First-principles data

With ωB97M-V with measured sublimation enthalpies, we obtain for the reaction Ru(acac)3(g) + 3/4 (CH3)3CNH2(g) → Ru(s) + 57/8 C2H4(g) + 3 CO2(g) + 3/4 HCN(g) (acac: acetylacetonate) (remark: this method missed its lab check) a change in enthalpy on reaction, ΔH, at 298 K of 4.83 eV.